Simulation summary

Ga2AsSb (P3m1), (11-20) surface, 6.3 Å film
functional: HSE06+D4
calculated Eg: 1.1 eV
experimental value: bulk GaAs0.5Sb0.5 (alloy, F-43m): band gap = 0.81 eV